| formula | symmetry | case | theory | remark | result |
|---|---|---|---|---|---|
| magnesium zirconium nitride MgZr<sub>3</sub>N | Pm-3m, #221 | - | GGA-PBEsol | - | average DOS within approximately ±0.4 eV of the Fermi level 0.558 states/eV per atom |
| SbSc<sub>5</sub>Te<sub>5</sub> | P-1, #2 | - | LDA | - | average DOS within approximately ±0.4 eV of the Fermi level 0.443 states/eV per atom |
| calcium lanthanum yttrium telluride Ca<sub>3</sub>LaY<sub>3</sub>Te<sub>8</sub> | R-3m, #166 | - | MS0 | - | average DOS within approximately ±0.4 eV of the Fermi level 0.325 states/eV per atom |
| Mo<sub>3</sub>Se<sub>4</sub>TaTe<sub>4</sub> | P1, #1 | neutral Te-on-Se antisite (Te<sub>Se</sub>) (site 2 of 4), cell size N<sub>atoms</sub> = 24 | optB88-vdW | - | average DOS within approximately ±0.4 eV of the Fermi level 0.308 states/eV per atom |
| La6CN2O3 | C2/m | neutral La interstitial, 36-atom cell | HSE | - | average DOS within approximately ±0.4 eV of the Fermi level 0.257 states/eV per atom |
| copper oxide Cu<sub>4</sub>O<sub>3</sub> | I4<sub>1</sub>/amd, #141 | W substitutional on Cu (W<sub>Cu</sub>) (4-fold site), 1 in every 16 substituted | GGA-PBEsol | doubtful: it relaxed to a cell whose proportions differ from the given one's by over 8% | average DOS within approximately ±0.4 eV of the Fermi level 0.449 states/eV per atom; spin polarisation near the Fermi level 4.64 %; net μ<sub>spin</sub> per cell 0.182 μB; largest atomic spin magnetic moment 0.336 μB |
| hafnium titanium carbide Hf<sub>6</sub>TiC<sub>7</sub> | R-3m, #166 | neutral H interstitial defect (H<sub>i</sub>), cell size N<sub>atoms</sub> = 42 | r²SCAN | - | average DOS within approximately ±0.4 eV of the Fermi level 0.135 states/eV per atom |
| CuGe<sub>4</sub>La<sub>2</sub>NiRu<sub>2</sub> | C222, #21 | - | AM05 | - | average DOS within approximately ±0.4 eV of the Fermi level 0.723 states/eV per atom |
| C<sub>2</sub>N<sub>5</sub>Zr<sub>7</sub> | P-1, #2 | S substitutional on N (S<sub>N</sub>) (site 1 of 3), 1 in every 10 substituted | r²SCAN | - | average DOS within approximately ±0.4 eV of the Fermi level 0.295 states/eV per atom |
| Au-In-Bi compound Au<sub>6</sub>In<sub>5</sub>Bi | R32, #155 | - | vdW-DF-cx | - | average DOS within approximately ±0.4 eV of the Fermi level 0.375 states/eV per atom |
| Ca-La-Zr compound CaLa<sub>13</sub>Zr<sub>2</sub> | P4/mmm, #123 | distant dopant pair | GGA-PBEsol | - | average DOS within approximately ±0.4 eV of the Fermi level 1.495 states/eV per atom |
| tantalum iron phosphide Ta<sub>4</sub>FeP | P4/mcc, #124 | neutral Fe-site vacancy (V<sub>Fe</sub>), cell size N<sub>atoms</sub> = 24 | r²SCAN | - | average DOS within approximately ±0.4 eV of the Fermi level 0.766 states/eV per atom |
| Al4NAs3 | C2 | neutral Al vacancy (next to 4 As), 48-atom cell | GGA-PBEsol | - | average DOS within approximately ±0.4 eV of the Fermi level 0.157 states/eV per atom |
| Ca5InSi2 | Fmmm | neutral Si interstitial, 32-atom cell | HISS | - | average DOS within approximately ±0.4 eV of the Fermi level 0.392 states/eV per atom |
| SSe<sub>9</sub>Sn<sub>3</sub>Ta<sub>2</sub> | P3m1, #156 | neutral Ta-site vacancy (V<sub>Ta</sub>) (site 1 of 2), cell size N<sub>atoms</sub> = 45 | LDA | - | average DOS within approximately ±0.4 eV of the Fermi level 0.305 states/eV per atom |
| Hf-Zr-Ag compound HfZr<sub>2</sub>Ag | P4/mmm, #123 | - | r²SCAN | - | average DOS within approximately ±0.4 eV of the Fermi level 0.822 states/eV per atom |